gamma-HAlO2 (space group Cmc2_1), V_Al^{0}, 32-atom cell by r2SCAN+D4 -> total magnetization of the cell 3 μ_B, largest atomic spin magnetic moment 0.435 μ_B
NiAs-type MgTe, Bi_Te, 1 in 24 by PBEsol (remark: doubtful) -> total magnetization of the cell 0.256 μ_B, largest atomic spin magnetic moment 0.043 μ_B
CuNaO2 (space group C2/m), F_O, 8.33% F by PBE+U -> total magnetization of the cell 1 μ_B, largest atomic spin magnetic moment 0.523 μ_B
Ca6N2SbAs (space group Fm-3m), Ca_i^{0}, 30-atom cell by optB86b-vdW (remark: doubtful: the moment doesn't fit the electron count, so bands are partly filled on this k-mesh) -> total magnetization of the cell 0.667 μ_B, largest atomic spin magnetic moment 0.115 μ_B
GaInS3 (space group R3c), V_Ga^{0}, 40-atom cell by PBEsol (remark: doubtful) -> total magnetization of the cell 0.351 μ_B, largest atomic spin magnetic moment 0.045 μ_B
GaAlSb2 (space group P-4m2), neutral Sb-on-Al antisite, 32-atom cell by PBEsol (remark: doubtful) -> total magnetization of the cell 0.143 μ_B, largest atomic spin magnetic moment 0.014 μ_B
Ca3PI3 (space group I4_132), Cu_i^{0}, 28-atom cell by BLYP (remark: doubtful) -> total magnetization of the cell 0.004 μ_B, largest atomic spin magnetic moment 0.000 μ_B
sinoite (Si2N2O), F_O, 1 in 6 by LDA -> total magnetization of the cell 0.926 μ_B, largest atomic spin magnetic moment 0.123 μ_B
NaS (space group Cmcm), Ca_Na (site 2 of 2), under +1.5% of biaxial strain in the (11-20) plane, 25% Ca by PBE+D3(BJ) -> total magnetization of the cell 0.986 μ_B, largest atomic spin magnetic moment 0.441 μ_B
zinc-blende GaSb (space group F-43m), Sn substituting for Sb, 1 in 16 by HSE03 (remark: doubtful) -> total magnetization of the cell 1.001 μ_B
SrCaW2O8 (space group I-4), Ta substituting for W (site 1 of 2), 1 in 4 by WC -> total magnetization of the cell 1 μ_B, largest atomic spin magnetic moment 0.157 μ_B
Ge3N4 (space group I-43d), neutral F interstitial, 28-atom cell by PBE -> total magnetization of the cell 1 μ_B, largest atomic spin magnetic moment 0.142 μ_B
HfPN3 (space group Amm2), Ge substituting for P, 1 in 6 by WC (remark: doubtful) -> total magnetization of the cell 0.331 μ_B, largest atomic spin magnetic moment 0.030 μ_B
Y2CsCAs (space group P4mm), N_C, 1 in 6 by PBEsol (remark: doubtful) -> total magnetization of the cell 0.244 μ_B, largest atomic spin magnetic moment 0.011 μ_B
BiAgCs2Cl6 double perovskite, Si_Bi, 1 in 4 by PBE (remark: doubtful) -> total magnetization of the cell 0.225 μ_B, largest atomic spin magnetic moment 0.024 μ_B
ScSb3Se2Te4 (space group Cm), Te_Sb^{0} (site 2 of 3), 30-atom cell by PBE+D3(BJ) (remark: doubtful) -> total magnetization of the cell 0.081 μ_B, largest atomic spin magnetic moment 0.010 μ_B
ZnCd3S4 (space group P-43m), V_Cd^{0}, 32-atom cell by PBEsol (remark: doubtful: the moment doesn't fit the electron count, so bands are partly filled on this k-mesh) -> total magnetization of the cell 0.888 μ_B, largest atomic spin magnetic moment 0.090 μ_B
GeSi9 (space group R3m), Ga_Si (site 5 of 9), 1 in 36 by PBEsol (remark: doubtful: two programs disagree under PBEsol) -> total magnetization of the cell 0.407 μ_B
Al2InN3 (space group P3m1), V_N^{0} (site 1 of 6), 36-atom cell by PBE0 (remark: doubtful) -> total magnetization of the cell 0.500 μ_B, largest atomic spin magnetic moment 0.055 μ_B
Zr2Hf3S10 (space group P-3m1), V_S^{0} (site 2 of 5), 45-atom cell by PBE+D3(BJ) (remark: doubtful: the moment doesn't fit the electron count, so bands are partly filled on this k-mesh) -> total magnetization of the cell 1.565 μ_B, largest atomic spin magnetic moment 0.277 μ_B
cubic BaF2 (space group Fm-3m), Y_Ba, 1 in 8 by vdW-DF-C09 (remark: doubtful) -> total magnetization of the cell 0.111 μ_B, largest atomic spin magnetic moment 0.006 μ_B
NbAlPb2O6 (space group P4/mmm), Pb_Al^{0}, 40-atom cell by PBEsol (remark: doubtful) -> total magnetization of the cell 0.099 μ_B, largest atomic spin magnetic moment 0.022 μ_B
AlInO3 (space group R3c), Cd_In, 1 in 8 by LDA (remark: doubtful: the moment doesn't fit the electron count, so bands are partly filled on this k-mesh) -> total magnetization of the cell 0.836 μ_B, largest atomic spin magnetic moment 0.068 μ_B
Sn3GeSi2N8 (space group Pm), V_N^{0} (site 6 of 8), 28-atom cell by PBE (remark: doubtful) -> total magnetization of the cell 0.058 μ_B, largest atomic spin magnetic moment 0.014 μ_B